Calculated properties

According to r²SCAN, a neutral Mg vacancy in Fr2MgH4 (I4/mmm) (63-atom cell) (remark: doubtful: the cell's symmetry or starting geometry may have kept it from a lower structure) has a calculated maximum bandgap in the neighbourhood of the Fermi energy of 3.056 eV and a calculated energy gap between occupied and unoccupied states of 0.000 eV. At the vdW-DF3-opt1 level, CaRuNiGa2 (I-4m2) shows a calculated band gap Eg of 0.00 eV.